tetragonal strontium silver gold silicide Sr2AgAu4Si3 [P-4m2, #115]; r²SCAN; states at Fermi level with spin-orbit coupling 0.33 per eV per atom